First-principles data

According to r²SCAN+rVV10, from the optical spectrum, tetragonal strontium lanthanum telluride Sr₄LaTe₅ (I4/mmm) has a plasma energy of the free electrons of 2.04 eV.
According to r²SCAN+rVV10, from the optical spectrum, hexagonal scandium cobalt antimonide Sc₆CoSb₂ (P-62m) has a plasma energy of the free electrons of 2.01 eV.
According to r²SCAN, from the optical spectrum, Hf4FeN2 (Cmcm) has a plasma energy of the free electrons of 2.52 eV.
At the r²SCAN, from the optical spectrum level, monoclinic manganese iron boride MnFeB₂ (P2₁/m) shows a plasma energy of the free electrons of 4.00 eV.
At the r²SCAN, from the optical spectrum level, cubic strontium niobium oxide Sr₃Nb₄O₁₂ (Im-3m) shows a plasma energy of the free electrons of 3.69 eV.
At the r²SCAN, from the optical spectrum level, trigonal titanium niobium aluminum carbide TiNb₃Al₂C₂ (P3m1) shows a plasma energy of the free electrons of 3.66 eV.
At the PBEsol, from the optical spectrum level, rhombohedral nickel indium tin selenide Ni₃InSnSe₂ (R-3m) (wavelength: 633, thickness: 10) shows a plasma energy of the free electrons of 3.67 eV.
According to r²SCAN, from the optical spectrum, tetragonal Ba-Rh-Ga compound BaRh₂Ga₂ (I4/mmm) has a plasma energy of the free electrons of 2.76 eV.
According to r²SCAN, from the optical spectrum, monoclinic holmium manganese ruthenium silicide Ho₄Mn₃RuSi₄ (Pm) (wavelength: 555, thickness: 200) has a plasma energy of the free electrons of 1.55 eV.
According to r²SCAN, from the optical spectrum, orthorhombic Pd-Zn compound Pd₁₃Zn₃ (Amm2) has a plasma energy of the free electrons of 4.35 eV.
According to r²SCAN, from the optical spectrum, NiAs-type nickel bismuthide (P6₃/mmc) has a plasma energy of the free electrons of 6.42 eV.
According to r²SCAN, from the optical spectrum, orthorhombic thulium nickel silicide Tm₆Ni₂Si (Immm) has a plasma energy of the free electrons of 1.85 eV.
At the r²SCAN, from the optical spectrum level, ZrTiC (Imma) shows a plasma energy of the free electrons of 2.07 eV.
According to r²SCAN, from the optical spectrum, orthorhombic Ca-Pd-In compound CaPdIn (Pnma) has a plasma energy of the free electrons of 4.36 eV.
According to r²SCAN, from the optical spectrum, hexagonal praseodymium hafnium antimonide Pr₃HfSb₅ (P6₃/mcm) has a plasma energy of the free electrons of 3.24 eV.
At the r²SCAN, from the optical spectrum level, triclinic titanium oxide Ti₁₁O₁₈ (P1) (wavelength: 633, thickness: 10) shows a plasma energy of the free electrons of 1.09 eV.
According to r²SCAN, from the optical spectrum, Sc4O (Cmce) has a plasma energy of the free electrons of 2.21 eV.
According to r²SCAN, from the optical spectrum, tetragonal niobium antimonide Nb₅Sb₄ (I4/m) has a plasma energy of the free electrons of 2.72 eV.
At the r²SCAN, from the optical spectrum level, orthorhombic scandium selenide Sc₁₁Se₁₂ (Cmmm) shows a plasma energy of the free electrons of 4.01 eV.
At the r²SCAN, from the optical spectrum level, rhombohedral Mn-Ni-Zn compound MnNi₄Zn₃ (R-3m) shows a plasma energy of the free electrons of 5.96 eV.
At the r²SCAN+rVV10, from the optical spectrum level, orthorhombic calcium yttrium selenide CaY₃Se₄ (Cmmm) shows a plasma energy of the free electrons of 4.99 eV.
At the r²SCAN, from the optical spectrum level, orthorhombic hafnium molybdenum silicide HfMoSi (Pnma) shows a plasma energy of the free electrons of 3.08 eV.
At the r²SCAN, from the optical spectrum level, hexagonal praseodymium palladium antimonide PrPdSb (P6₃/mmc) shows a plasma energy of the free electrons of 1.87 eV.
According to r²SCAN, from the optical spectrum, tetragonal thorium bismuth antimonide ThBiSb (P4/nmm) has a plasma energy of the free electrons of 4.44 eV.
At the r²SCAN, from the optical spectrum level, CaBe2Ge2-type PrNi₂As₂ shows a plasma energy of the free electrons of 3.93 eV.
At the r²SCAN, from the optical spectrum level, hexagonal yttrium tin telluride Y₁₀Sn₃Te₃ (P-62m) shows a plasma energy of the free electrons of 2.18 eV.
According to r²SCAN, from the optical spectrum, Ta₃AlC₂ MAX phase has a plasma energy of the free electrons of 1.79 eV.
At the r²SCAN, from the optical spectrum level, Sc4CSb2 (I4/mmm) shows a plasma energy of the free electrons of 2.66 eV.
According to r²SCAN+rVV10, from the optical spectrum, tetragonal lanthanum antimonide La₂Sb (I4/mmm) (wavelength: 520, thickness: 10) has a plasma energy of the free electrons of 3.06 eV.
According to r²SCAN+rVV10, from the optical spectrum, tetragonal Ti-V-Mo compound Ti₂VMo₂ (I4/mmm) has a plasma energy of the free electrons of 4.92 eV.
According to r²SCAN, from the optical spectrum, tetragonal dysprosium iridium silicide DyIr₂Si₂ (P4/nmm) (wavelength: 633, thickness: 10) has a plasma energy of the free electrons of 4.17 eV.
At the r²SCAN, from the optical spectrum level, orthorhombic Sr-Mg-In compound SrMg₅In₂ (Immm) shows a plasma energy of the free electrons of 4.47 eV.